* orthorhombic Ni2Mn2Th5N9(017) surface (Immm): r2SCAN+rVV10 surface energy σ 2.08 J m-2
* monoclinic Ag7RhP8N16(010) surface (P2): DFT-r2SCAN surface energy σ 1.25 J m-2
* tetragonal NaGa3Ge(112) surface (P4/mmm): DFT-r2SCAN surface energy σ 0.50 J m-2
* GaAl2GeSiAs3 (R3m), (11-23) surface: DFT-r2SCAN (remark: may be polar) surface energy σ 1.03 J m-2
* orthorhombic Ho2Ni2Cu(011) surface (Immm), no spin: DFT-r2SCAN surface energy σ 1.42 J m-2
* CdIn2Zr2S8 (Imm2), (013) surface: r2SCAN+rVV10 surface energy σ 0.56 J m-2
* ScSe2 (P-3m1), (11-22) surface: r2SCAN+D4 surface energy σ 0.26 J m-2
* rhombohedral Ti3Mo2Ru2(11-20) surface (R-3m): DFT-r2SCAN surface energy σ 2.71 J m-2